First-principles data

amorphous InGaZnO₄, O atom (bonded to 3 In and 1 Zn; 3.36 Å from the defect) at interstitial H (charge +1; as a hydroxyl; nearest metals Ga at 2.4 Å, Ga at 2.6 Å, In at 2.7 Å, In at 2.8 Å and In at 2.8 Å) | LAK on r2SCAN geometries (remark: such values missed their lab check; a learned potential made the glass) | ¹⁷O NMR quadrupolar coupling parameter C_Q 3.42 MHz
clean tungsten (110) surface, HfCl4 adsorbed on a full inhibitor layer of trimethoxy(propyl)silane (bound by Si(nPr)(OMe)3 → SiC5H13O2* + CH2O* + ½ H2; 2.0 per nm²), less one molecule per cell,, 1.48 nm² supercell | transition-state theory on r2SCAN+rVV10 (remark: not checked against measurements; the reference layer relaxed to a lower form; with estimated vibrations) | molecular desorption activation energy from the local Arrhenius slope at 250 °C 2.63 eV | log10 A (s⁻¹), molecular desorption, 250 °C 18.3 | log10 of the molecular desorption rate constant in s⁻¹ at 150 °C -13.0 | log10 of the molecular desorption rate constant in s⁻¹ at 250 °C -7.0 | log10 of the molecular desorption rate constant in s⁻¹ at 350 °C -3.0
Al substituting for Si at the (112)[1-10] symmetric tilt grain boundary in C11b MoSi2, 1.22 solute atoms per nm² | LAK + Landauer transport (remark: the same calculation in r2SCAN missed its lab check on pure metals' clean boundaries; may not be converged; sensitive to the cell, as the crystal has few channels) | change in specific resistance relative to the clean grain boundary 4.5 fΩ m² | resistance–area product (RA) 20.8 fΩ m² | average electron reflection coefficient 70.8 % | Landauer–Büttiker conductance per unit area 0.03397 ×10¹⁵ S/m²
CHC(O)CCHCHC on Rh(211) | RPBE//rev-vdW-DF2 (remark: the same calculation in rev-vdW-DF2 missed its lab check) | formation energy E_f with respect to gaseous CH₄, H₂O and H₂ 8.72 eV
TaB (#63), r2SCAN-optimized geometry with lattice parameters c < a < b | r2SCAN + Boltzmann transport with a constant mean free path (remark: not checked against measurements) | Δρ⊥/ρ0 (orbital, averaged over three axes, Bλ = 100 T·nm) 1.4 % | Δρ⊥/ρ0 (orbital, averaged over three axes, Bλ = 1000 T·nm) 49 % | three-axis-averaged longitudinal orbital magnetoresistance at Bλ = 100 T·nm 0.90 % | three-axis-averaged longitudinal orbital magnetoresistance at Bλ = 1000 T·nm 27 %
Mo(110), with half a layer of O in threefold hollows (2×1), surface Mo atom (bonded to O and 10 Mo, and to Cl of the adsorbate; 1.1 Å below the adsorbate-free surface's top heavy atom; one of 5 alike) beside reacted MoCl5 (split into Cl4Mo (on Mo and O) and Cl (on Mo)), coverage 0.89 per nm² | r2SCAN+rVV10 (remark: other products may be lower) | bonded Mo–O distance 2.11 Å | length of the shortest molybdenum–molybdenum bond 2.59 Å | maximum Mo–Mo bond length 3.22 Å | r(Mo_surf–Cl_ads) 2.67 Å
EtSH adsorbed on amorphous HfO2 with 6.7 OH per nm², coverage 0.84 per nm², intact | RPBE-D3//r2SCAN+rVV10 (remark: not checked against measurements; one small patch, and a learned potential made the glass) | adsorption energy E_ads (negative = exothermic) -0.87 eV
amorphous organosilicate dielectric (SiCOH) containing one -CH3 group per silicon atom (simulated as Si₂₂C₂₂O₃₃H₆₆), reaction Si-O + H2O → Si-OH + H-O of one molecule with one Si-O bond, attack on Si bonded to 3 O and 1 C, cleaving one typical 1.62 Å bond to O that bridges 2 Si at 168° | rev-vdW-DF2 on r2SCAN+rVV10 geometries (remark: the same calculation in r2SCAN+rVV10 missed its lab check on reaction energies; the glass is a bond-switching model) | net reaction energy E_rxn (reference: molecule in vacuum and empty glass matrix, negative values favorable) -0.05 eV
CoCp2 adsorbed on bare α-Al2O3(0001), molecular adsorption, coverage 0.73 nm⁻² | RPBE-D3//r2SCAN+rVV10 (remark: not checked against measurements; partly dissociated, with a bond stretched by over 18%; a dense layer's value rather than a lone molecule's) | adsorption energy E_ads (negative = exothermic) -1.11 eV
dipolar dissociation (DD) channel e⁻ + SiH₂FCl → H⁻ + [SiHFCl]⁺ + e⁻ (gas phase) | r2SCAN-D4//ωB97X-D3(BJ) (remark: not checked against measurements) | thermochemical threshold Eth(0 K) 11.28 eV
NH3 adsorbed on zinc-blende ZnS(110), with one H2S for each top Zn, a third of them split into SH and H, coverage 0.82 per nm², reacted: NH4 (with H from the surface, unbound) | RPBE-D3//r2SCAN+rVV10 (remark: not checked against measurements; the surface is metastable, as it has a lower form; other products may be lower) | adsorption energy with surface reaction, referenced to the gas-phase molecule (exothermic negative) -0.77 eV
Cu, copper vacancy complexed with niobium at a substitutional site, in the energetically most favorable arrangement on its migration route | DFT-PBEsol (remark: a rival form or path lies close; this method missed its lab check) | lowest eigenvalue of the elastic dipole tensor (positive for lattice expansion) -0.2 eV | intermediate principal elastic dipole component (sign convention: positive = expansive) 3.4 eV | elastic dipole tensor, max. principal value (> 0 for expansion) 4.7 eV
4-hydroxypent-3-en-2-one (acetylacetone enol) adsorbed on the bare RuAl (110) facet, molecular adsorption, coverage 1.00 nm⁻² | rev-vdW-DF2 | shortest C_ads–Ru_surf bond distance 2.17 Å
an isolated pair of neutral Be and Hf atoms, lowest electronic state found, head-on collision, by centre-of-mass energy | scalar-relativistic PBE0 (remark: not checked against measurements; lacks spin-orbit coupling, which matters here) | closest-approach distance at 1 eV 1.844 Å | closest-approach distance at 3 eV 1.623 Å | closest-approach distance at 10 eV 1.295 Å | closest-approach distance at 30 eV 1.042 Å | closest-approach distance at 100 eV 0.791 Å
1,2,4-triazole adsorbed on amorphous SiO2 with 2.1 OSiMe3 and 2.1 OH per nm², molecular adsorption, coverage 0.69 nm⁻² | r2SCAN+rVV10 (remark: not checked against measurements; distant slab atoms move, so it may depend on the cell's size; one small patch, and a learned potential made the glass; the surface is metastable, as it has a lower form) | adsorption energy E_ads (negative = exothermic) -0.81 eV
a shorted capacitor of wurtzite Al0.67Sc0.33N (0001) between Nb(110) electrodes, 8 cation planes thick, ordered alloy with zigzag chains of the rarer cation, bcc Nb strained to fit the film, abrupt single-domain model, at the interface that the polarization points toward | r2SCAN+rVV10 (remark: not checked against measurements; the electrode is strained by up to 5.1%) | 2D density of N(film)···Nb(electrode) close contacts 3.6 per nm² | smallest interatomic separation between film-side N and electrode-side Nb 2.71 Å | average length of interfacial contacts between N atoms of the film and Nb atoms of the electrode 2.75 Å | 2D density of Al(film)···Nb(electrode) close contacts 20.5 per nm² | smallest interatomic separation between film-side Al and electrode-side Nb 2.76 Å | average length of interfacial contacts between Al atoms of the film and Nb atoms of the electrode 2.93 Å
gas-phase dissociative ionization e⁻ + HfCl2(OtBu) → HfCl(OtBu) + Cl⁺ + 2 e⁻ | ωB97M-V//ωB97X-D3(BJ) (remark: not checked against measurements; the spin-orbit correction may lower a closed shell slightly too much) | thermochemical threshold Eth(0 K) 18.02 eV
gaseous O3, name: ozone | ωB97M-V//ωB97X-D3(BJ) | O 2p component of the MO hosting the attached electron after geometry relaxation of the anion 99 % | root-mean-square orbital radius r_rms of the excess electron (relaxed anion) 1.1 Å
SiC (#186), C primary knock-on atom (PKA), 4H polytype, PKA on one of the inequivalent sites with 4 Si nearest neighbors, 192-atom supercell at 0 K, recoil toward a bonded neighbor about 3° off that bond axis, 3° from the closest bond direction, 68° from the c axis, impact parameter 0.1 Å with the Si atom 1.9 Å ahead | r2SCAN molecular dynamics | maximum kinetic energy of any atom other than the PKA at a recoil energy of 35.7 eV 21.6 eV | maximum kinetic energy of any atom other than the PKA at a recoil energy of 39.1 eV 24.1 eV | maximum kinetic energy of any atom other than the PKA at a recoil energy of 42.8 eV 26.8 eV
Zn-site-doped InGaZnO₄ (R3m, Si/(Si + Zn) = 6.25 at.%, N_Si = 7.7×10²⁰ cm⁻³), crystal with separate Ga and Zn layers, neutral dopants in a periodic supercell, undoped r2SCAN lattice parameters, Cs site symmetry, without SOC | LAK on r2SCAN geometries (remark: not checked against measurements) | change in VBM energy due to doping, with the host atom cores as reference -0.053 eV | spectral weight retained by the valence band edge 78 % | proportion of the VBM wavefunction residing on Si 0.1 % | shift of the conduction band minimum on doping, referenced to the host atomic cores -0.056 eV | unfolded weight at the conduction band edge Ec 98 % | CBM weight on Si 0.4 %
aqueous conversion of [Hf(C2H3O2)(OH)(H2O)4]²⁺ (pentagonal bipyramidal, singlet, ligand bound by 2 carboxyl O) to [Hf(C2H3O2)(OH)(H2O)5]²⁺ (dodecahedral, singlet, ligand bound by 2 carboxyl O), balanced by liquid water; ligand, in any protonation state: acetate | ωB97M-V/SMD//B3LYP-D4 with no outer waters (remark: not checked against measurements) | change in standard Gibbs free energy at 25 °C 7.1 kJ/mol
gas-phase reaction e + Pt(PF₃)₂ → PF₃⁺ + Pt(PF₃) + 2e | ωB97M-V//ωB97X-D3(BJ) (remark: not checked against measurements) | thermochemical threshold Eth(0 K) 13.21 eV
Si dangling bond (backed by three Si) with added SH near the interface of HfO2 on Si(001), 0.6 Å below the upper HfO₂/Si(001) interface (interface 1), in the Si | DFT (r2SCAN) (remark: one site in one model; the site was built around H, so may be tight; a lower structure may be missing; not checked against measurements) | passivation reaction energy (negative if exothermic) exchanging atoms with orthorhombic S8 and H2 molecules (Fermi level at mid-gap of Si) -0.82 eV | ΔE_pass (from H₂S, 1/2 H₂ released, EF at Si midgap, negative if exothermic) -0.54 eV
Si (#227), ordered alloy with Se substituting for 1 of 16 Si atoms, F4̄3m Si₁₅Se cell, zero net charge, (111)[112̄] shear deformation with all other strains free to relax | DFT (r2SCAN) | ΔV/V0 at shear strain γ = 21% -1.7 % | ΔV/V0 at shear strain γ = 24.5% -2.3 % | ΔV/V0 at shear strain γ = 28% -3.0 % | ΔV/V0 at shear strain γ = 31.5% -3.7 % | ΔV/V0 at shear strain γ = 35% -4.5 % | ΔV/V0 at shear strain γ = 36.8% -4.9 %